1. bare TiN(100), In atom (bonded to 3 C, and to N of the surface) of intact adsorbed InMe3, coverage 0.86 per nm²: r2SCAN on r2SCAN+rVV10 geometries ground-state QTAIM charge of In 1.21 e
2. F-terminated Si(100)-(2×1) (one F per dimer atom), etch step (*Si)2CF2 + F2(g) → (*Si)CF3 + *SiF (F2 breaking the C-Si back bond; once the site has reacted with 1 F2; C in place of the reacting Si atom), 1.18 nm² cell: rev-vdW-DF2//r2SCAN+rVV10 (remark: not checked against measurements) E(product) − E(separated reactants) -5.56 eV, ΔE<sub>rxn</sub> (separated reactants → product, best site found) -6.06 eV
3. reduced-density amorphous InGaZnO<sub>4</sub> (ρ = 4.75 g cm⁻³), O atom (bonded to 2 In and 1 Ga at 1.83 to 2.13 Å), defect-free, quenched sample 8: r²SCAN (remark: such values missed their lab check; a learned potential made the glass) oxygen-17 quadrupolar coupling C_Q 4.32 MHz, quadrupolar asymmetry 0.19
4. thermal-mode ALD Mo on Mo(110) (precursor: Mo(C6H6)2, co-reactant: (CH3)2NNH2), doses: 10 Pa for 2 s then 100 Pa for 10 s, with 5 s purges: a mean-field microkinetic model on rev-vdW-DF2 (worse than guessing on published processes) (remark: this model missed its lab check; the model has no sink for the precursor's carbon, so any that stays limits growth; saturation is unsure, as dense layers rebuild the surface; no growth of Mo, with solid C favoured; that may be false, as this functional puts deposition too far uphill) net GPC (Mo, 100 °C) 0.00 atoms/nm², net GPC (Mo, 200 °C) 0.00 atoms/nm², net GPC (Mo, 300 °C) 0.00 atoms/nm²
5. La-doped HfO2/SiO2 on Si(001), Si atom (bonded to 4 O at 1.61 to 1.63 Å; 2.2 Å into the amorphous SiO2 from the SiO2/HfO2 interface nearest the channel's upper face) in a stack: PBEsol ΔSCF on HSE06 geometries (remark: atoms' shifts narrowly missed their lab check; one small model of the interface; the frozen core made Si's shifts 12% too large in test molecules; includes this model's interface dipole) E<sub>B</sub> − ⟨E<sub>B</sub>⟩ for Si 2p (average taken inside the Si layer) 3.21 eV, initial-state contribution to the Si 2p core-level shift relative to the mean line inside the Si 1.21 eV, final-state contribution to the Si 2p core-level shift relative to the mean line inside the silicon 2.00 eV
6. gaseous (diethylamino)trimethylsilane (SiMe3(NEt2)), C atom (bonded to 3 H and C; one of 2 alike), isolated molecule: PBEsol ΔSCF on r2SCAN+rVV10 geometries C 1s CEBE (vs. vacuum, calibrated to one measured line) 290.23 eV, C 1s core-level shift with respect to C bound to 4 H atoms in gaseous CH<sub>4</sub> -0.61 eV
7. LiF(100), reaction Li(PMe3)* + F* → Li vacancy + LiF(PMe3)(g) at a top Li atom (originally bonded to 5 F), 1.18 nm² cell: r2SCAN+rVV10 (remark: not checked against measurements) etch product desorption energy 3.93 eV
8. gas-phase reaction Nb((CH3)3CN)(N(CH3)2)3 → NbH((CH3)3CN)(N(CH3)2)2 + CH3NCH2: transition-state theory on ωB97M(2)//PBE0-D3(BJ) with Lindemann falloff (remark: the same calculation in ωB97M-V missed its lab check on main-group rates; the saddle lies below the separated products) log10(k/s⁻¹) at 300 °C and 100 Pa N<sub>2</sub> -3.4
9. an isolated pair of neutral He and Ar atoms, lowest electronic state found, relative to the separate atoms: scalar-relativistic r2SCAN (remark: this method missed its lab check on noble gases' repulsion below 80 eV) pair interaction energy at an interatomic distance of 0.6 Å 77.22 eV, pair interaction energy at an interatomic distance of 0.7 Å 50.25 eV, pair interaction energy at an interatomic distance of 0.8 Å 35.72 eV, pair interaction energy at an interatomic distance of 0.9 Å 26.70 eV, pair interaction energy at an interatomic distance of 1 Å 19.82 eV, pair interaction energy at an interatomic distance of 1.1 Å 14.68 eV
10. Cu interstitial solute at the (10-12) TB in WC-type TaN, one solute atom per 0.69 nm²: PBEsol (remark: not checked against measurements) Rice-Wang change in work of separation per solute atom, solute at its most stable site on either fracture surface (negative if embrittling) -2.33 eV
11. exchange reaction MoOCl<sub>3</sub>(g) + Si<sub>2</sub>H<sub>6</sub>(g) → MoH(O)Cl<sub>2</sub>(g) + SiH<sub>3</sub>SiH<sub>2</sub>Cl(g): ωB97X-D3(BJ) Mo–Cl bond distance (reacting bond, first reactant) 2.24 Å, MBO(Mo–Cl) for the reacting bond in the first reactant 1.09, first reactant's Hirshfeld charge on molybdenum 0.76 e, r(Si-H) for the reacting bond of reactant 2 1.49 Å, MBO of the reacting Si–H bond in reactant 2 0.95, reaction-site Si charge in the second reactant from Hirshfeld population analysis 0.2 e
12. C54 TiSi2(001) under a thin melt-quenched TiN layer, layer of 45 atoms per nm², mean of 2 samples, 157 Å² surface cell, with a the shortest axis and c the longest: r²SCAN (remark: not checked against measurements; a learned potential made the layer; the bare face reconstructs in this cell; so thin a layer can crystallize, which makes the result depend on the cell) k∥-conserving fraction of electron reflection 0.34, electron band-switching probability on reflection 0.49